| formula | space group | system | lab value | theory | remark | result |
|---|---|---|---|---|---|---|
| RbSiH3 | P21/m | (001) surface, 13.2 Å film | - | HISS+SOC | - | conduction band minimum below the vacuum level 1.75 eV |
| trigonal GeSeO | P31 | - | - | HSE06 | - | density ρ 4.355 g/cc; average nearest-neighbor distance ⟨dNN⟩ 1.953 Å; lattice constant a 5.875 Å; length of lattice vector c 6.413 Å; avg. distance from Se to its 2 NNs 2.350 Å |
| orthorhombic CsLi2Sb | Pmmn | (100)-oriented surface, 9.5 Å film | - | HSE06 | - | conduction band minimum below the vacuum level 2.00 eV |
| orthorhombic Cu4ZnAl3 | Pmma | neutral Cu-site vacancy (VCu) (site 1 of 2), 32-atom cell | - | r²SCAN+D3(BJ)-ATM | - | N(E) within ~0.4 eV of EF 0.196 states/eV per atom |
| trigonal Ag4CuIn3 | P3m1 | (11-20)-oriented surface, 4.6 Å film | - | HSE06 | - | electron work function 4.39 eV |
| orthorhombic ordered PbS0.4Se0.6 | Immm | - | - | GGA-PBEsol | - | minimum optical phonon frequency ω_min at the Γ point (imaginary modes negative) 21.41 1/cm |
| TiTa2Te4 | C2/m | (110) surface, 3.5 Å film | - | optPBE-vdW | - | calculated bandgap energy 0.00 eV |
| geikielite (magnesium titanate) | R-3 | Hf replacing Ti (HfTi), 25% Hf | undoped MgTiO3 (R-3): band gap 3.7 eV (298 K) | HISS | - | calculated maximum gap around the Fermi energy 6.183 eV; calculated electronic gap between occupied and empty levels 6.183 eV |
| Rh2Al3 | P-3m1 | - | - | PET-OMat-S (machine-learned potential) | - | V/N 15.6 Å3/atom |
| CaAg2Se2 | P-3m1 | - | - | r²SCAN | - | formation energy from the elements -0.99 eV per atom |
| Ni4Zn | - | film with its surfaces parallel to the (110) planes, about 12 Å thick ({210} on the underlying cubic axes), with Co for the outermost Ni | - | r²SCAN | - | N(E) within ~0.2 eV of EF 0.938 states/eV per atom; degree of spin polarisation around EF -64.17 %; largest atomic spin magnetic moment 2.027 μB |
| TiRh5Ga4 | P4/mmm | (110) surface, 8.3 Å film | - | r²SCAN | - | average nearest-neighbor distance ⟨dNN⟩ 2.558 Å; film thickness (nucleus to nucleus) 6.787 Å; shortest interatomic distance 2.499 Å |
| tetragonal NbRu5NiAl5 | I-4m2 | neutral Al-site vacancy (VAl) (site 1 of 3), 24-atom cell | - | r²SCAN | - | N(E) within ~0.4 eV of EF 0.619 states/eV per atom |
| tetragonal LaTa2Ir2 | I4/mmm | Au replacing Ir (AuIr), 1 in 10 | - | GGA-PBEsol | - | N(E) within ~0.4 eV of EF 0.685 states/eV per atom |
| monoclinic indium niobate | - | Te replacing In (TeIn), 1 in 4 | - | r²SCAN | - | total spin magnetic moment of the cell 1 μB; largest atomic spin magnetic moment 0.182 μB |
| monoclinic NiTa2S6 | C2/m | atomically thin sheet, 2 layers | - | r²SCAN+D3(BJ) | - | cleaving energy 0.44 J/m² |
| trigonal CsSrSbBr6 | P312 | (11-20)-oriented surface, 15.2 Å film | - | LDA | doubtful: it includes the strain energy of another functional's geometry | surface formation energy 0.17 J/m² |
| monoclinic CrPt2Al4 | C2/m | Ga replacing Al (GaAl) (11-fold site), 1 in 24 | - | HSE06 | - | ΔE_sub 0.53 eV |
| Al8P5Bi2As | Pm | - | - | GGA-PBEsol | - | transverse acoustic velocity vT in polycrystalline form 3.046 km s⁻¹; Debye temperature derived from elastic moduli 354.7 K |
| AgAl | R-3m | Ga substituting for Al (next to 3 Ag and 9 Al), 1 in 16 | - | r²SCAN | - | lattice constant a 2.932 Å; length of lattice vector c 53.26 Å; average distance from the impurity site to the 12 nearest atoms 2.855 Å; relative change in mean atomic volume 0.122 % |
| ScZrIn | - | (100) film, about 8 Å thick, with Pb for the outermost In | - | HSE06 | - | calculated bandgap energy 0.00 eV |
| Hf2MoGa5 | I4/mmm | neutral Ga vacancy (next to 8 Ga and 4 Hf), 32-atom cell | - | r²SCAN+SOC | - | N(E) within ~0.4 eV of EF 0.444 states/eV per atom |
| orthorhombic Co6Ga5Al | Cmmm | (010)-oriented surface, 18.1 Å film | - | GGA-PBEsol | - | calculated bandgap energy 0.00 eV |
| rhombohedral ordered Ga0.8Al0.2As0.8Sb0.2 | R3m | Zn replacing Al (ZnAl), 1 in 4 | - | HSE06 | doubtful: it includes the strain energy of another functional's geometry | ΔE_sub 1.00 eV |